- Ga8Te3Se5 (space group Cm), neutral Cu interstitial, 32-atom cell, from the pure elements: optB88-vdW (remark: doubtful: it includes the strain energy of another functional's geometry) defect formation energy 1.62 eV
- CaAu₂Ge₂ (space group #139), Sb incorporated on the Ge sublattice (Sb_Ge), 1/10 substitution: hybrid DFT (HSE06) electronic density of states near the Fermi level (within about 0.4 eV) 0.246 states/eV per atom
- ZnBi₂F₁₂ (space group #2), nanosheet, 2 monolayers: DFT (LDA) conduction band minimum below the vacuum level 8.72 eV
- Y2Au (space group Pnma), Pd substituting for Au, 1 in 8: r2SCAN+SOC electronic density of states near the Fermi level (within about 0.4 eV) 0.798 states/eV per atom
- AuGaS₂ (space group #166): r2SCAN+D3(BJ) formation energy -0.56 eV per atom
- Hf₆C₅ (space group #166), neutral Hf vacancy (V_Hf) (site 3 of 3), 33-atom host supercell: r2SCAN+SOC electronic density of states near the Fermi level (within about 0.4 eV) 0.319 states/eV per atom
- W₂Se₃Te (space group #6), nanosheet, layer number N = 1: r2SCAN+rVV10 (remark: doubtful) ionization potential (IP) 5.29 eV
- BiSbSeTe₂ (space group #8): r2SCAN+D3(BJ) electron effective mass m* 0.10 m_e